Within RPBE//r2SCAN+rVV10, the etch step (*O)Si(OH)3 + H2O(g) + NH3(g) → *OH + NH3(g) + Si(OH)4(g) (H2O breaking the last Si-O back bond, with NH3 as the proton's relay; once the site has reacted with 2 H2O) on amorphous SiO2 with a surface OH concentration of 4.1 × 10¹⁴ cm⁻² (initial d(Si-O) = 1.60, 1.61, 1.63, 1.64 Å at the reacting Si, 1.63 Å bond broken, cell area 1.45 nm²) (remark: not checked against measurements; one patch of a glass that a learned potential made; one site of one small amorphous model; the reference surface relaxed to a lower form; the surface is metastable, as it has a lower form) is found to have a co-adsorption energy of the two reactant molecules (negative if bound) of -0.76 eV, an energy of the separated products relative to the separated reactants of -0.17 eV, an energy of the separated products relative to the separated reactants for the best site found of -0.32 eV, a ΔE_rxn from isolated reactants to adsorbed products (before desorption) of -0.53 eV and a combined desorption energy of the two volatile products of 0.36 eV.